Within transition-state theory on r2SCAN+rVV10, the reaction O-H* + O-HfCl3* → (O)2HfCl2* + HCl (later ligand exchange; following O-H* + HfCl4 → O-HfCl3* + HCl; the grafted Hf is bonded to one O and one OH of the surface) on silanol-terminated SiO2(101) in the α-cristobalite structure, α_OH = 4.9 OH/nm² (single silanols only) (surface cell area 1.63 nm²) (remark: this method missed its lab check on barriers) is found to have a log10 of the rate constant of crossing the barrier in s⁻¹ (100 °C) of 5.6, a log10 of the rate constant of crossing the barrier in s⁻¹ (200 °C) of 7.2, a log10 of the rate constant of crossing the barrier in s⁻¹ (300 °C) of 8.2 and a log10 of the rate constant of crossing the barrier in s⁻¹ (400 °C) of 8.9.
Bi substituting for Al at the Σ7 (321)[-111] symmetric tilt grain boundary in fcc Al (GB coverage of one Bi atom per 0.30 nm², uniaxial strain along the GB normal at 0 K with no lateral strain, 52-site bicrystal supercell, shortest dimension 4.9 Å, 14 Å between GBs, zero strain at the solute-free bicrystal length, positive in tension) was studied in RPBE (remark: a rearranged structure's, as it has already given way in part), where its normal stress (at 12% strain) equals 4.3 GPa, its normal stress (at 15% strain) equals 5.2 GPa and its normal stress (at 18% strain) equals 6.1 GPa.
gaseous CoBr(CO) (name: bromo(carbonyl)cobalt) was studied in ωB97M-V//ωB97X-D3(BJ) (remark: not checked against measurements; spin-contaminated), where its vertical electron affinity equals 1.40 eV and its anion vertical detachment energy equals 1.93 eV.
Cl at the Σ13 (431)[-111] symmetric tilt grain boundary in bcc Mo (most stable interstitial site, one solute atom per 1.01 nm²) was studied in r2SCAN (remark: this method missed its lab check), where its segregation energy from a substitutional site in bulk Mo (negative if bound) equals -1.75 eV.
the polar o-phase of ZrO2 (Pca2₁) (ε_biax = +3%, (011) film, monodomain, axes: 1 long, 3 along P (P = 0 in fluorite)) was studied in LDA (remark: not checked against measurements), where its piezoelectric constant e33 equals -2.00 C/m², its piezoelectric constant e31 equals -2.73 C/m², its piezoelectric constant e32 equals -2.28 C/m², its piezoelectric constant e15 equals -0.51 C/m² and its piezoelectric constant e24 equals 0.70 C/m².
Within r2SCAN-D4//ωB97X-D3(BJ), gaseous BCl(OEt) (name: chloro(ethoxo)boron) (remark: not checked against measurements) is found to have a vertical ionization energy of 8.32 eV, an adiabatic ionization energy of 6.56 eV, a vertical electron affinity of 0.18 eV and an adiabatic electron affinity (the anion is in loosely held pieces) of 0.79 eV.
Within rev-vdW-DF2//r2SCAN+rVV10, the reaction GeCl2(g) + H* → GeHCl2* (insertion in a surface bond) at a surface Si atom on H-covered Si(001)-2×1 (2.36 nm² cell) (remark: not checked against measurements) is found to have an adsorption energy before reaction (negative if bound) of -0.57 eV and a reaction energy (from the separated reactants to the product) of -0.76 eV.
Within r2SCAN on r2SCAN+rVV10 geometries, a surface O atom (bonded to 2 H and Hf; donating an H bond to O; 1.2 Å below the adsorbate-free surface's top heavy atom) beside intact adsorbed HF on am-HfO2 with a surface OH concentration of 6.7 per nm² (adsorbate coverage of 0.84 per nm²) (remark: one small patch, and a learned potential made the glass; partly dissociated, with a bond stretched by over 18%; at best metastable, as a reacted form is lower) is found to have a Bader charge of O (ground state) of -1.36 e and a Bader charge of O (with the core hole, counting its charge) of -0.81 e.
Within B3LYP-D4/C-PCM with no outer waters, aqueous [AlF6]³⁻ (octahedral, singlet) is found to have a bond length from Al to F of 1.852 Å.
the gas-phase reaction Al(CH3CH(CH2)CH3)2(hfac) → Al(CH3CH(CH2)CH3)(hfac)(CH3) + CH3CHCH2 (hfac: hexafluoroacetylacetonate) was studied in ωB97M-V//PBE0-D3(BJ) (remark: this method missed its lab check on main-group barriers), where its activation enthalpy at 298 K (one step) equals 226.4 kJ/mol.
An O atom (bonded to 1 In and 2 Ga; 3.22 Å from the defect) at an O vacancy holding one H (charge -1; as H on metal; the missing O was bonded to 3 In and 1 Ga; nearest metals Ga at 1.6 Å, In at 2.3 Å, In at 2.6 Å, In at 3.0 Å and In at 3.6 Å) in amorphous indium-gallium oxide (3:1 In:Ga) was studied in HSE06 on r2SCAN geometries (remark: such values missed their lab check; a learned potential made the glass; it may ionize in a larger cell; metals trap two of the electrons, and in HSE06 such forms are almost never as stable as charge +1), where its quadrupole coupling C_Q of ¹⁷O equals 6.07 MHz.
Within r2SCAN-D4//ωB97X-D3(BJ), gaseous SiOBr2 (name: dibromooxosilicon) (remark: this method's mean absolute error is over its lab check's limit) is found to have a vertical ionization energy of 10.49 eV.
the polar Pca2₁ phase of Hf0.5Zr0.5O2 with 12.5 cat.% Y and 12.5 cat.% Nb (at zero stress, one Hf12Zr12Y4Nb4O64 SQS realization, spatially uniform switching, roles of polar and spacer layers exchanged) was studied in LDA (remark: not checked against measurements), where its energy of the reversed state relative to the start, with the dopants left in place equals -6.2 meV per formula unit and its spontaneous polarization (half the charge switched along c) equals 55.9 μC/cm².
Within HSE06 on r2SCAN geometries, a Ga atom (bonded to 4 O; to 5 O without the defect; 2.16 Å from the defect) at an O vacancy holding one H (charge +1; as H on metal; the missing O was bonded to 1 In, 2 Ga and 1 Zn; nearest metals Zn at 2.0 Å, Ga at 2.2 Å, In at 2.3 Å, Zn at 3.3 Å and Ga at 3.4 Å) in InGaZnO4 with an amorphous structure (remark: such values missed their lab check; a learned potential made the glass; includes a lasting rearrangement of the glass) is found to have a quadrupole coupling C_Q of ⁷¹Ga of 22.4 MHz.
The reaction Mo(CO)6 → Mo(CO)5* + CO* on clean (111) surface of copper (lateral cell area 0.88 nm², under 10 Pa of gas) was studied in transition-state theory on optB88-vdW//r2SCAN+rVV10 (remark: r2SCAN+rVV10 missed its lab check on sticking probabilities; no saddle was found), where its log10 of the forward rate per site in s⁻¹, ignoring the reverse reaction (250 °C) equals 4.2.
Within transition-state theory on HSE06-D3(BJ)//r2SCAN+rVV10, the etch step *Ga + *AsH + HF(g) + HF(g) → *Ga-F + *AsH-H + HF(g) (HF splitting its H-F bond over Ga and AsH, with a second HF as the proton's relay) on GaAs(110), with one OH on each top Ga and one H on each top As (surface unit cell of 1.35 nm²) (remark: not checked against measurements; the products lie above the transition state; the surface is metastable, as it has a lower form) is found to have a log10 of the rate constant of crossing the barrier in s⁻¹ (from the adsorbed state, 25 °C) of -31.1, a log10 of the rate constant of crossing the barrier in s⁻¹ (from the adsorbed state, 250 °C) of -12.0 and a log10 of the rate constant of crossing the barrier in s⁻¹ (from the adsorbed state, 600 °C) of -1.9.